First-principles data

Formula; Space group; System; Method; Volume [Å³ per atom]
hexagonal Zr6TiTe2; P-62m; -; RPBE; 23
tetragonal K2HCl; P4/mbm; -; PBE; 26
orthorhombic ordered Ge0.25Si0.75O2; Immm; -; PBEsol; 8
BaCrO2; P4/mmm; -1% biaxial strain in the (001) plane; PBE; 15